DFT results

Q: What does HSE06 on r²SCAN geometries give for an O atom (bonded to 2 Ga and 1 Zn; 3.57 Å from the defect) at an O vacancy (charge +2; the missing O was bonded to 1 In and 2 Zn; nearest metals Zn at 1.9 Å, Zn at 2.3 Å, In at 2.4 Å, Zn at 3.3 Å and In at 3.3 Å) in non-crystalline InGaZnO₄ formed by cooling at 270 kelvin per picosecond (remark: such values missed their lab check; a learned potential made the glass)?
A: The ¹⁷O QCC (C_Q) is 4.94 MHz.